Computed values

Mg3Lu4Ga (P4/mmm) by PBEsol+SOC → density of states within about 0.2 eV of the Fermi energy 0.843 states/eV per atom
tetragonal CuCdHgGaTe$_{4}$ (I$\bar{4}$, no. 82) by DFT-r2SCAN → formation energy -0.35 eV/atom